With harmonic transition-state theory on r2SCAN+rVV10//rev-vdW-DF2, we obtain for the reaction CoCp(CO)2* → Co(CO)2* + (Cp)* on Si-terminated CoSi2(111) (remark: the same calculation in rev-vdW-DF2 missed its lab check on barriers; DFT didn't follow the whole path) a log10(k_1/s⁻¹), forward step, T = 200 °C of 5.1, a log10(k_1/s⁻¹), forward step, T = 300 °C of 6.5, a log10(k_1/s⁻¹), forward step, T = 400 °C of 7.5, a log10 of the backward rate constant in site⁻¹ s⁻¹ at 300 °C and unit coverages of -3.5 and a log10 of the reactive sticking probability at 300 °C of 0.0. Calculations on Liᵢ in alpha-quartz silicon dioxide (P3₂21, trigonal) (in the lowest-energy configuration along its migration path) with HSE06 (remark: not checked against measurements) yield an algebraically smallest eigenvalue of P_ij, the elastic dipole tensor, in the +1 charge state with E_F at the valence-band edge (positive if the crystal expands) of -0.5 eV, a median eigenvalue of P_ij for q = +1 and E_F = E_v (positive = lattice expansion) of 0.7 eV and a highest principal component of the elastic dipole tensor, P_max (charge state +1, Fermi level at the valence band maximum, positive for expansion of the host) of 2.2 eV.